Computed values

| compound | system | theory | remark | segregation energy from the same sort of site in bulk TiSi2 (negative if bound) (most stable site) [eV] |
|---|---|---|---|---|
| Al substituting for Ti at the (131) twin boundary in C54 TiSi2 | 1.37 solute atoms per nm², with a the shortest axis and c the longest | RPBE | not checked against measurements | -0.59 |